| Formula | Case | Method | Remark | q(EF = E_VBM), 4H-SiC [e] | Equilibrium charge state at EF = EC in 4H-SiC [e] |
|---|---|---|---|---|---|
| Si vacancy with added 2 H near the interface of SiO2 on the polar faces of 4H-SiC | 3.2 Å deep in 4H-SiC, interface 1, Si-face (0001) 4H-SiC/SiO2 | r²SCAN | one site in one model; shallow levels aren't counted; a broken-symmetry spin state | 0.00 | -2 |